Simulation summary

| Compound | Case | Functional | Remark | Result |
|---|---|---|---|---|
| oxygen vacancy in 2:1:1 amorphous In-Ga-Zn oxide (In:Ga:Zn cation ratio) | 171-atom supercell, sample 1 | r²SCAN + transition-state theory | a learned potential made the glass; not checked against measurements; corrected for the glass's own relaxation | log10 of the defect's diffusivity in cm²/s (at 100 °C, Fermi level at the conduction band minimum, with trapping at charge 0) -20.7; log10 of the defect's diffusivity in cm²/s (at 200 °C, Fermi level at the conduction band minimum, with trapping at charge 0) -16.6; log10 of the defect's diffusivity in cm²/s (at 300 °C, Fermi level at the conduction band minimum, with trapping at charge 0) -13.8; log10 of the defect's diffusivity in cm²/s (at 400 °C, Fermi level at the conduction band minimum, with trapping at charge 0) -11.9 |
| oxygen vacancy in 2:1:2 amorphous In-Ga-Zn oxide (In:Ga:Zn cation ratio) | 161-atom supercell, sample 5 | HSE06 (relaxed in HSE06) + transition-state theory with r²SCAN prefactors | a learned potential made the glass; not checked against measurements; corrected for the glass's own relaxation | log10 of the defect's diffusivity in cm²/s (at 100 °C, Fermi level at the conduction band minimum, with trapping at charge 0) -21.9; log10 of the defect's diffusivity in cm²/s (at 200 °C, Fermi level at the conduction band minimum, with trapping at charge 0) -17.9; log10 of the defect's diffusivity in cm²/s (at 300 °C, Fermi level at the conduction band minimum, with trapping at charge 0) -15.3; log10 of the defect's diffusivity in cm²/s (at 400 °C, Fermi level at the conduction band minimum, with trapping at charge 0) -13.4 |
| H at an interstitial site in amorphous Ga-Zn oxide (Ga:Zn = 1:1 at. ratio) | 162-atom supercell, sample 7 | DD-PBE0 + transition-state theory with r²SCAN prefactors | a learned potential made the glass; the activation energy is too high, to judge by measurements | log10 of the defect's diffusivity in cm²/s (at 100 °C, Fermi level at the conduction band minimum, with trapping at charge -1) -29.0; log10 of the defect's diffusivity in cm²/s (at 200 °C, Fermi level at the conduction band minimum, with trapping at charge -1) -23.1; log10 of the defect's diffusivity in cm²/s (at 300 °C, Fermi level at the conduction band minimum, with trapping at charge -1) -19.2; log10 of the defect's diffusivity in cm²/s (at 400 °C, Fermi level at the conduction band minimum, with trapping at charge -1) -16.4 |
| H interstitial in amorphous Ga2O3 | 180-atom supercell, sample 4 | HISS + transition-state theory with r²SCAN prefactors | a learned potential made the glass; the activation energy is too high, to judge by measurements | log10 of the defect's diffusivity in cm²/s (charge +1, at 100 °C) -20.2; log10 of the defect's diffusivity in cm²/s (charge +1, at 200 °C) -16.2; log10 of the defect's diffusivity in cm²/s (charge +1, at 300 °C) -13.6; log10 of the defect's diffusivity in cm²/s (charge +1, at 400 °C) -11.7 |
| H interstitial in amorphous InGaZnO4 (cooling rate 3 K/ps) | 168-atom supercell, sample 8 | DD-PBE0 + transition-state theory with r²SCAN prefactors | a learned potential made the glass; the activation energy is too high, to judge by measurements | log10 of the defect's diffusivity in cm²/s (charge +1, at 100 °C) -19.0; log10 of the defect's diffusivity in cm²/s (charge +1, at 200 °C) -15.3; log10 of the defect's diffusivity in cm²/s (charge +1, at 300 °C) -12.9; log10 of the defect's diffusivity in cm²/s (charge +1, at 400 °C) -11.3 |
| H_i defect in amorphous In-Ga-Zn oxide, cation ratio In:Ga:Zn = 2:2:1 | mean over samples | r²SCAN + transition-state theory | a learned potential made the glass; the activation energy is too high, to judge by measurements | log10 of the defect's diffusivity in cm²/s (at 100 °C, Fermi level at the conduction band minimum, with trapping at charge -1) -17.9; log10 of the defect's diffusivity in cm²/s (at 200 °C, Fermi level at the conduction band minimum, with trapping at charge -1) -14.5; log10 of the defect's diffusivity in cm²/s (at 300 °C, Fermi level at the conduction band minimum, with trapping at charge -1) -12.2; log10 of the defect's diffusivity in cm²/s (at 400 °C, Fermi level at the conduction band minimum, with trapping at charge -1) -10.6 |
| oxygen vacancy in 1:2:1 amorphous In-Ga-Zn oxide (In:Ga:Zn cation ratio) | 171-atom supercell, sample 6 | r²SCAN + transition-state theory | a learned potential made the glass; not checked against measurements | log10 of the defect's diffusivity in cm²/s (charge +2, at 100 °C) -19.7; log10 of the defect's diffusivity in cm²/s (charge +2, at 200 °C) -15.9; log10 of the defect's diffusivity in cm²/s (charge +2, at 300 °C) -13.5; log10 of the defect's diffusivity in cm²/s (charge +2, at 400 °C) -11.8 |
| H at an interstitial site in amorphous Ga-Zn oxide (Ga:Zn = 5:1 at. ratio) | mean over samples | HSE06 + transition-state theory with r²SCAN prefactors | a learned potential made the glass; the activation energy is too high, to judge by measurements | log10 of the defect's diffusivity in cm²/s (charge +1, at 100 °C) -19.3; log10 of the defect's diffusivity in cm²/s (charge +1, at 200 °C) -15.5; log10 of the defect's diffusivity in cm²/s (charge +1, at 300 °C) -13.0; log10 of the defect's diffusivity in cm²/s (charge +1, at 400 °C) -11.3 |
| an O vacancy in amorphous In-Ga-Zn oxide (In:Ga:Zn = 1:3:2) | 168-atom sample no. 1 | r²SCAN + transition-state theory | a learned potential made the glass; not checked against measurements; corrected for the glass's own relaxation | log10 of the defect's diffusivity in cm²/s (at 100 °C, Fermi level at the conduction band minimum, with trapping at charge 0) -21.2; log10 of the defect's diffusivity in cm²/s (at 200 °C, Fermi level at the conduction band minimum, with trapping at charge 0) -17.0; log10 of the defect's diffusivity in cm²/s (at 300 °C, Fermi level at the conduction band minimum, with trapping at charge 0) -14.3; log10 of the defect's diffusivity in cm²/s (at 400 °C, Fermi level at the conduction band minimum, with trapping at charge 0) -12.5 |
| O-vacancy defect in an a-In-Ga-O film composition of In:Ga = 1:5 (atomic) | 180-atom supercell, sample 5 | HSE06 + transition-state theory with r²SCAN prefactors | a learned potential made the glass; not checked against measurements | log10 of the defect's diffusivity in cm²/s (charge +2, at 100 °C) -21.2; log10 of the defect's diffusivity in cm²/s (charge +2, at 200 °C) -16.9; log10 of the defect's diffusivity in cm²/s (charge +2, at 300 °C) -14.2; log10 of the defect's diffusivity in cm²/s (charge +2, at 400 °C) -12.3 |
| oxygen vacancy in 4:1:1 amorphous In-Ga-Zn oxide (In:Ga:Zn cation ratio) | 174-atom supercell, sample 6 | HSE06 + transition-state theory with r²SCAN prefactors | a learned potential made the glass; not checked against measurements | log10 of the defect's diffusivity in cm²/s (charge +2, at 100 °C) -14.2; log10 of the defect's diffusivity in cm²/s (charge +2, at 200 °C) -11.4; log10 of the defect's diffusivity in cm²/s (charge +2, at 300 °C) -9.7; log10 of the defect's diffusivity in cm²/s (charge +2, at 400 °C) -8.5 |
| O-vacancy defect in an a-In-Ga-O film composition of In:Ga = 1:1 (atomic) | 180-atom supercell, sample 3 | r²SCAN + transition-state theory | a learned potential made the glass; not checked against measurements; corrected for the glass's own relaxation | log10 of the defect's diffusivity in cm²/s (charge +2, at 100 °C) -24.3; log10 of the defect's diffusivity in cm²/s (charge +2, at 200 °C) -19.3; log10 of the defect's diffusivity in cm²/s (charge +2, at 300 °C) -16.1; log10 of the defect's diffusivity in cm²/s (charge +2, at 400 °C) -13.8 |
| an O vacancy in amorphous In-Ga-Zn oxide (In:Ga:Zn = 1:1:2) | 162-atom sample no. 8 | HISS + transition-state theory with r²SCAN prefactors | a learned potential made the glass; not checked against measurements; corrected for the glass's own relaxation | log10 of the defect's diffusivity in cm²/s (charge +2, at 100 °C) -24.0; log10 of the defect's diffusivity in cm²/s (charge +2, at 200 °C) -18.9; log10 of the defect's diffusivity in cm²/s (charge +2, at 300 °C) -15.5; log10 of the defect's diffusivity in cm²/s (charge +2, at 400 °C) -13.1 |
| H at an interstitial site in amorphous In-Zn oxide (In:Zn = 1:2 at. ratio) | 156-atom supercell, sample 4 | HSE06 + transition-state theory with r²SCAN prefactors | a learned potential made the glass; the activation energy is too high, to judge by measurements | log10 of the defect's diffusivity in cm²/s (charge +1, at 100 °C) -16.6; log10 of the defect's diffusivity in cm²/s (charge +1, at 200 °C) -13.4; log10 of the defect's diffusivity in cm²/s (charge +1, at 300 °C) -11.3; log10 of the defect's diffusivity in cm²/s (charge +1, at 400 °C) -9.9 |
| H_i defect in amorphous In-Ga-Zn oxide, cation ratio In:Ga:Zn = 10:1:1 | mean over samples | HSE06 + transition-state theory with r²SCAN prefactors | a learned potential made the glass; the activation energy is too high, to judge by measurements | log10 of the defect's diffusivity in cm²/s (charge +1, at 100 °C) -20.3; log10 of the defect's diffusivity in cm²/s (charge +1, at 200 °C) -16.2; log10 of the defect's diffusivity in cm²/s (charge +1, at 300 °C) -13.5; log10 of the defect's diffusivity in cm²/s (charge +1, at 400 °C) -11.7 |
| O-vacancy defect in an a-Ga-Zn-O film composition of Ga:Zn = 1:5 (atomic) | 150-atom supercell, sample 6 | DD-PBE0 + transition-state theory with r²SCAN prefactors | a learned potential made the glass; not checked against measurements; corrected for the glass's own relaxation | log10 of the defect's diffusivity in cm²/s (at 100 °C, Fermi level at the conduction band minimum, with trapping at charge 0) -28.4; log10 of the defect's diffusivity in cm²/s (at 200 °C, Fermi level at the conduction band minimum, with trapping at charge 0) -22.4; log10 of the defect's diffusivity in cm²/s (at 300 °C, Fermi level at the conduction band minimum, with trapping at charge 0) -18.5; log10 of the defect's diffusivity in cm²/s (at 400 °C, Fermi level at the conduction band minimum, with trapping at charge 0) -15.7 |
| H_i defect in amorphous In-Ga-Zn oxide, cation ratio In:Ga:Zn = 2:3:1 | mean over samples | HSE06 (relaxed in HSE06) + transition-state theory with r²SCAN prefactors | a learned potential made the glass; the activation energy is too high, to judge by measurements | log10 of the defect's diffusivity in cm²/s (charge +1, at 100 °C) -19.8; log10 of the defect's diffusivity in cm²/s (charge +1, at 200 °C) -16.0; log10 of the defect's diffusivity in cm²/s (charge +1, at 300 °C) -13.5; log10 of the defect's diffusivity in cm²/s (charge +1, at 400 °C) -11.7 |
| an O vacancy in amorphous In-Ga oxide (In:Ga = 3:1) | mean over samples | HISS + transition-state theory with r²SCAN prefactors | a learned potential made the glass; not checked against measurements | log10 of the defect's diffusivity in cm²/s (at 100 °C, Fermi level at the conduction band minimum, with trapping at charge 0) -22.8; log10 of the defect's diffusivity in cm²/s (at 200 °C, Fermi level at the conduction band minimum, with trapping at charge 0) -18.2; log10 of the defect's diffusivity in cm²/s (at 300 °C, Fermi level at the conduction band minimum, with trapping at charge 0) -15.2; log10 of the defect's diffusivity in cm²/s (at 400 °C, Fermi level at the conduction band minimum, with trapping at charge 0) -13.1 |
| an O vacancy in amorphous In-Ga-Zn oxide (In:Ga:Zn = 4:2:3) | 168-atom sample no. 4 | HISS + transition-state theory with r²SCAN prefactors | a learned potential made the glass; not checked against measurements | log10 of the defect's diffusivity in cm²/s (at 100 °C, Fermi level at the conduction band minimum, with trapping at charge 0) -19.6; log10 of the defect's diffusivity in cm²/s (at 200 °C, Fermi level at the conduction band minimum, with trapping at charge 0) -15.7; log10 of the defect's diffusivity in cm²/s (at 300 °C, Fermi level at the conduction band minimum, with trapping at charge 0) -13.3; log10 of the defect's diffusivity in cm²/s (at 400 °C, Fermi level at the conduction band minimum, with trapping at charge 0) -11.6 |
| oxygen vacancy in 5:1:3 amorphous In-Ga-Zn oxide (In:Ga:Zn cation ratio) | 168-atom supercell, sample 3 | HSE06 + transition-state theory with r²SCAN prefactors | a learned potential made the glass; not checked against measurements | log10 of the defect's diffusivity in cm²/s (charge +2, at 100 °C) -22.1; log10 of the defect's diffusivity in cm²/s (charge +2, at 200 °C) -17.4; log10 of the defect's diffusivity in cm²/s (charge +2, at 300 °C) -14.5; log10 of the defect's diffusivity in cm²/s (charge +2, at 400 °C) -12.4 |
| O-vacancy defect in an a-In-Zn-O film composition of In:Zn = 1:1 (atomic) | 162-atom supercell, sample 4 | HSE06 (relaxed in HSE06) + transition-state theory with r²SCAN prefactors | a learned potential made the glass; not checked against measurements; the highest saddle's energy is only estimated | log10 of the defect's diffusivity in cm²/s (charge +2, at 100 °C) -20.6; log10 of the defect's diffusivity in cm²/s (charge +2, at 200 °C) -16.5; log10 of the defect's diffusivity in cm²/s (charge +2, at 300 °C) -13.9; log10 of the defect's diffusivity in cm²/s (charge +2, at 400 °C) -12.0 |
| H_i defect in amorphous In-Ga-Zn oxide, cation ratio In:Ga:Zn = 3:1:1 | 168-atom supercell, sample 1 | HSE06 (relaxed in HSE06) + transition-state theory with r²SCAN prefactors | a learned potential made the glass; the activation energy is too high, to judge by measurements | log10 of the defect's diffusivity in cm²/s (charge +1, at 100 °C) -18.1; log10 of the defect's diffusivity in cm²/s (charge +1, at 200 °C) -14.6; log10 of the defect's diffusivity in cm²/s (charge +1, at 300 °C) -12.2; log10 of the defect's diffusivity in cm²/s (charge +1, at 400 °C) -10.6 |
| an O vacancy in amorphous In-Zn oxide (In:Zn = 1:5) | 150-atom sample no. 1 | HSE06 (relaxed in HSE06) + transition-state theory with r²SCAN prefactors | a learned potential made the glass; not checked against measurements; corrected for the glass's own relaxation | log10 of the defect's diffusivity in cm²/s (charge +2, at 100 °C) -16.1; log10 of the defect's diffusivity in cm²/s (charge +2, at 200 °C) -12.9; log10 of the defect's diffusivity in cm²/s (charge +2, at 300 °C) -10.7; log10 of the defect's diffusivity in cm²/s (charge +2, at 400 °C) -9.2 |
| H_i defect in amorphous In-Ga-Zn oxide, cation ratio In:Ga:Zn = 3:1:2 | 168-atom supercell, sample 1 | HISS + transition-state theory with r²SCAN prefactors | a learned potential made the glass; the activation energy is too high, to judge by measurements | log10 of the defect's diffusivity in cm²/s (charge +1, at 100 °C) -15.2; log10 of the defect's diffusivity in cm²/s (charge +1, at 200 °C) -12.5; log10 of the defect's diffusivity in cm²/s (charge +1, at 300 °C) -10.8; log10 of the defect's diffusivity in cm²/s (charge +1, at 400 °C) -9.6 |
| an O vacancy in amorphous In-Ga oxide (In:Ga = 1:2) | 180-atom sample no. 3 | HSE06 (relaxed in HSE06) + transition-state theory with r²SCAN prefactors | a learned potential made the glass; not checked against measurements | log10 of the defect's diffusivity in cm²/s (charge +2, at 100 °C) -14.7; log10 of the defect's diffusivity in cm²/s (charge +2, at 200 °C) -11.8; log10 of the defect's diffusivity in cm²/s (charge +2, at 300 °C) -10.0; log10 of the defect's diffusivity in cm²/s (charge +2, at 400 °C) -8.8 |
| interstitial H in amorphous In-Ga-Zn oxide (In:Ga:Zn = 2:1:3) | 162-atom sample no. 2 | r²SCAN + transition-state theory | a learned potential made the glass; the activation energy is too high, to judge by measurements | log10 of the defect's diffusivity in cm²/s (charge +1, at 100 °C) -17.2; log10 of the defect's diffusivity in cm²/s (charge +1, at 200 °C) -13.7; log10 of the defect's diffusivity in cm²/s (charge +1, at 300 °C) -11.5; log10 of the defect's diffusivity in cm²/s (charge +1, at 400 °C) -10.0 |
| oxygen vacancy in 5:1:6 amorphous In-Ga-Zn oxide (In:Ga:Zn cation ratio) | 162-atom supercell, sample 5 | HSE06 + transition-state theory with r²SCAN prefactors | a learned potential made the glass; not checked against measurements | log10 of the defect's diffusivity in cm²/s (charge +2, at 100 °C) -15.5; log10 of the defect's diffusivity in cm²/s (charge +2, at 200 °C) -12.4; log10 of the defect's diffusivity in cm²/s (charge +2, at 300 °C) -10.5; log10 of the defect's diffusivity in cm²/s (charge +2, at 400 °C) -9.1 |
| H at an interstitial site in amorphous In-Zn oxide (In:Zn = 2:1 at. ratio) | 168-atom supercell, sample 8 | HSE06 (relaxed in HSE06) + transition-state theory with r²SCAN prefactors | a learned potential made the glass; the activation energy is too high, to judge by measurements; corrected for the glass's own relaxation | log10 of the defect's diffusivity in cm²/s (charge +1, at 100 °C) -18.0; log10 of the defect's diffusivity in cm²/s (charge +1, at 200 °C) -14.3; log10 of the defect's diffusivity in cm²/s (charge +1, at 300 °C) -12.0; log10 of the defect's diffusivity in cm²/s (charge +1, at 400 °C) -10.3 |
| H at an interstitial site in amorphous Ga-Zn oxide (Ga:Zn = 1:2 at. ratio) | 156-atom supercell, sample 6 | r²SCAN + transition-state theory | a learned potential made the glass; the activation energy is too high, to judge by measurements; a lower path may be missing | log10 of the defect's diffusivity in cm²/s (at 100 °C, Fermi level at the conduction band minimum, with trapping at charge -1) -16.3; log10 of the defect's diffusivity in cm²/s (at 200 °C, Fermi level at the conduction band minimum, with trapping at charge -1) -13.0; log10 of the defect's diffusivity in cm²/s (at 300 °C, Fermi level at the conduction band minimum, with trapping at charge -1) -10.8; log10 of the defect's diffusivity in cm²/s (at 400 °C, Fermi level at the conduction band minimum, with trapping at charge -1) -9.3 |
| interstitial H in amorphous In-Ga oxide (In:Ga = 2:1) | 180-atom sample no. 8 | HSE06 (relaxed in HSE06) + transition-state theory with r²SCAN prefactors | a learned potential made the glass; the activation energy is too high, to judge by measurements | log10 of the defect's diffusivity in cm²/s (charge +1, at 100 °C) -19.4; log10 of the defect's diffusivity in cm²/s (charge +1, at 200 °C) -15.6; log10 of the defect's diffusivity in cm²/s (charge +1, at 300 °C) -13.1; log10 of the defect's diffusivity in cm²/s (charge +1, at 400 °C) -11.3 |
| H interstitial in amorphous In2O3 | mean over samples | r²SCAN + transition-state theory | a learned potential made the glass; the activation energy is too high, to judge by measurements | log10 of the defect's diffusivity in cm²/s (at 100 °C, Fermi level at the conduction band minimum, with trapping at charge -1) -18.8; log10 of the defect's diffusivity in cm²/s (at 200 °C, Fermi level at the conduction band minimum, with trapping at charge -1) -15.1; log10 of the defect's diffusivity in cm²/s (at 300 °C, Fermi level at the conduction band minimum, with trapping at charge -1) -12.7; log10 of the defect's diffusivity in cm²/s (at 400 °C, Fermi level at the conduction band minimum, with trapping at charge -1) -11.1 |
| oxygen vacancy in 1:3:6 amorphous In-Ga-Zn oxide (In:Ga:Zn cation ratio) | 154-atom supercell, sample 4 | HSE06 + transition-state theory with r²SCAN prefactors | a learned potential made the glass; not checked against measurements; corrected for the glass's own relaxation | log10 of the defect's diffusivity in cm²/s (at 100 °C, Fermi level at the conduction band minimum, with trapping at charge 0) -17.8; log10 of the defect's diffusivity in cm²/s (at 200 °C, Fermi level at the conduction band minimum, with trapping at charge 0) -14.2; log10 of the defect's diffusivity in cm²/s (at 300 °C, Fermi level at the conduction band minimum, with trapping at charge 0) -11.9; log10 of the defect's diffusivity in cm²/s (at 400 °C, Fermi level at the conduction band minimum, with trapping at charge 0) -10.2 |